First-principles data

crystal & symmetry & system & functional & result \\
\hline
orthorhombic Sc₄GeSe₃ & Cmmm & - & r²SCAN & N(E) within ~0.2 eV of E_F 0.434 states/eV per atom; G_VRH 54.47 GPa; aggregate Young's modulus Y (VRH) 134.2 GPa; Poisson's ratio ν_H in the Hill approximation 0.232; polycrystalline longitudinal sound velocity 5.630 km/s; transverse sound velocity v_t of the polycrystalline aggregate 3.326 km/s \\
Ti2CrSi6 & C222 & - & r²SCAN & N(E) within ~0.2 eV of E_F 0.333 states/eV per atom \\
cubic CuAg₇ & Fm3̄m & - & LDA & N(E) within ~0.2 eV of E_F 0.275 states/eV per atom; G_VRH 46.86 GPa; aggregate Young's modulus Y (VRH) 126.8 GPa; elastic modulus C11 173.7 GPa; elastic modulus C12 129.2 GPa; elastic modulus C44 76.78 GPa \\
Nb2AlN & P63/mmc & - & r2SCAN+rVV10 & N(E) within ~0.2 eV of E_F 0.262 states/eV per atom \\
monoclinic Lu₆TeSSe & Cm & - & PBEsol & N(E) within ~0.2 eV of E_F 0.735 states/eV per atom \\
Hf2PtNiSi4 & Pm & +1.5% biaxial strain in the (001) plane, other dimensions held & r²SCAN & N(E) within ~0.2 eV of E_F 0.274 states/eV per atom; E(ε) − E(0) 7.856 meV atom⁻¹; mean in-plane normal stress in the tension-positive convention 5.509 GPa \\
TaAg8 & I4/mmm & +0.8% biaxial strain in the (001) plane & PBEsol & N(E) within ~0.2 eV of E_F 0.633 states/eV per atom; E(ε) − E(0) 0.350 meV atom⁻¹; mean in-plane normal stress in the tension-positive convention 0.323 GPa \\
Ti4VC2N3 & R3m & - & TM & N(E) within ~0.2 eV of E_F 0.344 states/eV per atom \\
tetragonal ordered W₁.₅Mo₁.₅Ni & P4mm & sheared by +1.5% between the [001] and [110] axes & r²SCAN & N(E) within ~0.2 eV of E_F 0.766 states/eV per atom; E(ε) − E(0) 1.477 meV atom⁻¹; shear stress τ 2.200 GPa \\
Ta2Co3Al & Cmmm & - & PBEsol & N(E) within ~0.2 eV of E_F 0.974 states/eV per atom \\
hexagonal RuSc₆S₂ & P6̄2m & - & PBEsol & N(E) within ~0.2 eV of E_F 0.919 states/eV per atom \\
PtMo2Se2Te4 & P-6m2 & - & LDA & N(E) within ~0.2 eV of E_F 0.371 states/eV per atom \\
orthorhombic Al₄Cu₂Ag & Cmmm & - & r²SCAN & N(E) within ~0.2 eV of E_F 0.264 states/eV per atom \\
trigonal BiPbAu & P3m1 & +1% (0001) biaxial strain & PBEsol & N(E) within ~0.2 eV of E_F 0.447 states/eV per atom; mean magnitude of the group velocity on the Fermi surface 9.196 10⁵ m/s; E(ε) − E(0) 0.278 meV atom⁻¹; mean in-plane normal stress in the tension-positive convention 0.322 GPa \\
monoclinic Sn₂TiS₂Te₂Se₂ & C2/m & -2% (100) biaxial strain & HSE06+D3(BJ) & N(E) within ~0.2 eV of E_F 0.174 states/eV per atom \\
rhombohedral ordered In₀.₂₅Ga₀.₇₅Ni & R3̄m & - & r²SCAN & N(E) within ~0.2 eV of E_F 0.429 states/eV per atom \\